Computed values

Calculations on the Cd-Ag compound CdAg (Pm-3m, cubic) with PBEsol (remark: without LO-TO splitting) yield a top optical phonon of 139 cm⁻¹.

Calculations on TiW (Pm-3m) (+2.4% uniaxial strain along [111], other dimensions held) with SevenNet-0 (machine-learned potential) (remark: without LO-TO splitting) yield a top optical phonon of 155 cm⁻¹.